BF3 adsorbate on a clean NiAl(110) substrate (molecular adsorbate, areal density 1.08 nm⁻²) was studied in vdW-DF2, where its min. d(B–Ni), adsorbate B to surface Ni equals 2.10 angstrom.